strontium palladium oxide SrPdO₂ [P4/mmm, no. 123] | DFT-LDA (remark: doubtful) | electronic density of states near the Fermi level (within about 0.4 eV): 0.436 states/eV per atom
In₆PAs₃Sb₂ [P3m1, no. 156], biaxially strained by -1.2% in the (0001) plane | GGA-PBE | electronic density of states near the Fermi level (within about 0.4 eV): 0.462 states/eV per atom | strain-induced change in total energy: 1.819 meV per atom | average in-plane stress (σ_xx + σ_yy)/2 (tensile > 0): -0.921 GPa
titanium tantalum niobium carbide Ti₂Ta₃Nb₃C₄ [P3m1, no. 156], uniaxially strained by -0.5% along [0001] | GGA-PBEsol | electronic density of states near the Fermi level (within about 0.4 eV): 0.579 states/eV per atom | strain-induced change in total energy: 0.351 meV per atom | uniaxial normal stress (compression negative): -1.901 GPa
CaCr4S8 [R-3m], spins alternating (10-10) planes | GGA-PBEsol | electronic density of states near the Fermi level (within about 0.4 eV): 0.489 states/eV per atom | maximum local spin moment: 2.186 Bohr magnetons | total energy with respect to the ferromagnetically initialized calculation: -54.13 meV per Cr atom
TaReSn2S8 [Pmm2] | r2SCAN+D3(BJ) | electronic density of states near the Fermi level (within about 0.4 eV): 0.263 states/eV per atom
Co₇Ge₂Si₂ [P3m1, no. 156] | optB88-vdW | electronic density of states near the Fermi level (within about 0.4 eV): 1.017 states/eV per atom | spin polarisation of the electronic states near the Fermi level: -13.47 % | maximum local spin moment: 0.620 Bohr magnetons
Be-Mn compound Be₂Mn [P6₃/mmc, no. 194] | GGA-PBEsol | electronic density of states near the Fermi level (within about 0.4 eV): 0.636 states/eV per atom
Ru4IrCu3Al6 [Amm2], +4.5% shear strain between [001] and [010] | GGA-PBEsol | electronic density of states near the Fermi level (within about 0.4 eV): 0.502 states/eV per atom | strain-induced change in total energy: 4.605 meV per atom | shear stress τ: 2.438 GPa
titanium tantalum niobium carbide Ti₃Ta₂Nb₃C₄ [P3m1, no. 156], biaxially strained by +2.4% in the (0001) plane | r2SCAN meta-GGA | electronic density of states near the Fermi level (within about 0.4 eV): 0.672 states/eV per atom | strain-induced change in total energy: 22.46 meV per atom | average in-plane stress (σ_xx + σ_yy)/2 (tensile > 0): 10.46 GPa
ruthenium cobalt nickel silicide Ru₂CoNiSi₈ [C2/m, no. 12], biaxially strained by +2% in the (001) plane | GGA-PBE | electronic density of states near the Fermi level (within about 0.4 eV): 0.242 states/eV per atom | strain-induced change in total energy: 8.324 meV per atom | average in-plane stress (σ_xx + σ_yy)/2 (tensile > 0): 4.881 GPa
PdNiGeSi [Pm], at 3 GPa | WC | electronic density of states near the Fermi level (within about 0.4 eV): 0.280 states/eV per atom
Fe₂PCl [P4mm, no. 99] | rev-vdW-DF2 (remark: doubtful) | electronic density of states near the Fermi level (within about 0.4 eV): 0.778 states/eV per atom
Ga₃Te₂S [P3̄m1, no. 164], P3̄m1 chemical order, 17% hetero-pairs | WC | electronic density of states near the Fermi level (within about 0.4 eV): 0.377 states/eV per atom
niobium tantalum rhenium sulfide NbTa₂ReS₈ [P3m1, no. 156] | rev-vdW-DF2 | electronic density of states near the Fermi level (within about 0.4 eV): 0.629 states/eV per atom
C14 NbCo₂ [P6₃/mmc, no. 194] | TPSS | electronic density of states near the Fermi level (within about 0.4 eV): 1.486 states/eV per atom | spin polarisation of the electronic states near the Fermi level: -10.81 % | maximum local spin moment: 1.080 Bohr magnetons
copper chromium titanium sulfide CuCrTiS₄ [Imma, no. 74], (100) in-plane biaxial strain of +1%, no out-of-plane cell relaxation | GGA-PBEsol | electronic density of states near the Fermi level (within about 0.4 eV): 0.319 states/eV per atom | spin polarisation of the electronic states near the Fermi level: 31.80 % | maximum local spin moment: 2.698 Bohr magnetons | strain-induced change in total energy: 2.155 meV per atom | average in-plane stress (σ_xx + σ_yy)/2 (tensile > 0): 2.297 GPa